LuKO2 in P6_3/mmc
functional: WC
electron effective mass: 0.39 m₀

tellurite (tellurium(IV) oxide)
functional: r2SCAN+D3(BJ)
hole conductivity effective mass (directional harmonic mean): 0.901 m₀